Computed values

crystal; symmetry; system; experiment; method; remark; result
La8PdSn2; C2/m; -; -; AM05; -; N(E) within ~0.4 eV of E_F 1.134 states/eV per atom
AlPb2Ti5; I4/mcm; (101)-oriented surface, 11.6 Å film; -; LDA; -; E_vac − E_F 4.00 eV
ZrSe2; R-3m; sheet, 3 layers; -; rVV10; -; energy of cleavage 0.37 J/m²
Cr3Hf2Mn; R-3m; neutral chromium vacancy defect (Vac_Cr), 24-atom cell, from the pure elements; -; HSE06; doubtful: it includes the strain energy of another functional's geometry; formation energy E_f 2.73 eV
Br3KSr; Cmcm; (100)-oriented surface, 8.8 Å film; -; HSE06; -; theoretical bandgap energy 4.66 eV
CaGa4O7; C2/c; vanadium-for-gallium substitution (site 2 of 2), 1 in 8; -; PBEsol; -; "total spin magnetic moment of the cell 1.944 μB; largest local spin magnetic moment μ_spin 1.381 μB"
Bi2NiO6; P42/mnm; -; -; LDA; doubtful: it includes the strain energy of another functional's geometry; heat of formation -1.00 eV per atom
Au2SrYZn2; P-3m1; (11-20)-oriented surface, 4.5 Å film; -; HSE06; -; theoretical bandgap energy 0.00 eV
InTe-II; -; -; -; MGGAC; -; N(E) within ~0.4 eV of E_F 0.427 states/eV per atom
MgRh3V2; P4/mmm; (110)-oriented surface, 8.0 Å film; -; HSE12; -; theoretical bandgap energy 0.00 eV
Sc4PtNi2Au; R-3m; (11-20) surface, 6.8 Å film; -; r²SCAN; -; "nearest-neighbor distance averaged over all atoms 2.683 Å; height difference between the highest and lowest nuclei in the film 4.681 Å; smallest interatomic separation 2.532 Å"
wurtzite-stannite CdCu2GeSe4; -; -; -; r²SCAN; -; heat of formation -0.41 eV per atom
Ir4Ni3PtRh6; P1; -; -; LDA; doubtful: it includes the strain energy of another functional's geometry; Ir2Rh3Pt2–Ir2Rh3Ni2 mixing energy (C2/m endmembers as reference) 3.549 meV per atom
Au4Cu3; I4/mmm; neutral gold-on-copper antisite (Au_Cu) (13-fold site), 35-atom cell; -; LDA; -; N(E) within ~0.4 eV of E_F 0.254 states/eV per atom
CdIn4O8Zn; R3m; neutral indium vacancy defect (Vac_In) (4-fold site), 28-atom cell; -; HSE06; doubtful; theoretical largest E_g near the Fermi energy 1.448 eV
CNb10Si6; P-31m; neutral silicon-on-niobium antisite (Si_Nb) (site 1 of 3), 34-atom cell; -; r²SCAN; -; "mean radial displacement of the defect's first coordination shell (positive outward) -0.044 Å; largest displacement magnitude among host-lattice atoms 0.141 Å"
Mo3Se8Ti; Pmm2; -; -; r2SCAN+rVV10; -; N(E) within ~0.4 eV of E_F 0.327 states/eV per atom
N2STe2Y4; C2/m; -; -; AK13; doubtful; electron effective mass 1.20 m₀
Sr4BiSbO; Cmcm; -; -; MS-PBEl; -; electron effective mass 0.22 m₀
Co3Pt2Al; -; (110) film, about 8 Å thick ({110} on the underlying tetragonal axes), with Cu for the outermost Al; -; BLYP; -; "N(E) within ~0.2 eV of E_F 1.347 states/eV per atom; spin polarization near the Fermi level -62.92 %; largest local spin magnetic moment μ_spin 1.926 μB"
BrH4Sb; P4/nmm; -; -; vdW-DF-C09; -; heat of formation -0.09 eV per atom
MoSi2-type Au2Al; I4/mmm; (101) surface, 12.4 Å film; bulk Au2Al (phase not stated): band gap 0 eV (metallic, no gap); HSE06; -; theoretical bandgap energy 0.00 eV
Ba2NaO6Ru; -; film with its surfaces parallel to the (110) planes, about 12 Å thick, with N for the outermost O; -; PBEsol; -; E_vac − E_F 4.88 eV
Bi2LaY; R-3m; germanium-for-bismuth substitution (Ge_Bi), 1 in 14; -; TM; -; N(E) within ~0.4 eV of E_F 0.284 states/eV per atom